We ran DFT (PBEsol) on orthorhombic TaCoNi<sub>2</sub> (#38) (under biaxial strain of -1.5% in the (001) plane) and found that its volume is 11.5 Å³/atom.
We ran HSE12s+SOC on fergusonite LuNbO<sub>4</sub> ([010] axis strained uniaxially by +1%) (remark: doubtful) and found that its m<sub>e</sub>* is 1.41 m0.